According to r²SCAN, interstitial Ta in HfSiO4 (I41/amd) (remark: this charge state isn't settled; may be far off, from a poor partition) has a net atomic charge of Ta from Bader analysis, defect charge state -1 of 1.08 e, a net atomic charge of Ta from Bader analysis, defect charge state -2 of 0.76 e, a net atomic charge of Ta from Bader analysis, defect charge state -4 of 1.52 e and a net atomic charge of Ta from Bader analysis, defect charge state -5 of 1.31 e.
According to r²SCAN, interstitial Ta in ZrSiO4 (I41/amd) (remark: this charge state isn't settled) has a net atomic charge of Ta from Bader analysis, defect charge state +5 of 2.93 e, a net atomic charge of Ta from Bader analysis, defect charge state +4 of 2.59 e, a net atomic charge of Ta from Bader analysis, defect charge state +3 of 2.25 e, a net atomic charge of Ta from Bader analysis, defect charge state +2 of 1.90 e, a net atomic charge of Ta from Bader analysis, defect charge state +1 of 1.58 e and a net atomic charge of Ta from Bader analysis, defect charge state 0 of 1.22 e.